Computed values

1. clean Ru(0001), Ru atom (bonded to 6 C, and to 3 Ru of the surface) of intact adsorbed (2,4-dimethylpentadienyl)(ethylcyclopentadienyl)ruthenium, coverage 0.99 per nm²: PBEsol ΔSCF on r²SCAN+rVV10 geometries (remark: its lab check passed, but had no case like this; partly dissociated, with a bond stretched by over 18%; less sure for a transition metal in a compound) E_B(Ru 3d5/2) (E_F = 0, calibrated to one experimental line) 279.74 eV, XPS chemical shift of Ru 3d5/2 from the substrate component -0.26 eV